Computed values

## Sr2STe [R3m]
r²SCAN results
calculated density: 4.258 g/cm³
mean nearest-neighbor separation: 3.136 Å
length of lattice vector a: 4.423 Å
cell length c: 23.13 Å
average nearest-neighbor distance at the 6-coordinate Sr site: 3.203 Å

## Al4Ga2N5P [P3m1], (11-20) plane strained biaxially by +2.25%
r2SCAN+rVV10 results
density of states within about 0.4 eV of the Fermi energy: 0.051 states/eV per atom
E(ε) − E(0): 13.31 meV/atom
mean biaxial stress (tension positive): 7.675 GPa